Ag2SiSeTe2 (Cmc2_1) by r²SCAN → atomic volume 28 Å³/atom
Lu5Si3 (P6_3/mcm), neutral Si vacancy, 32-site supercell, μ_Lu at the Lu-rich limit by r2SCAN+D3(BJ)+SOC (remark: doubtful: it includes the strain energy of another functional's geometry) → energy of formation 1.3 eV
Ru2CoCu (P-6m2), (11-20) surface plane, 6.5 Å thick layer by HSEsol → magnetic moment per atom 1.2 μ_B/atom
Ti2Co2Cu (P4/mbm), (100) surface, 6.7 Å film by HSE → D(E) averaged from about 0.2 eV below to about 0.2 eV above EF 0.580 states/eV per atom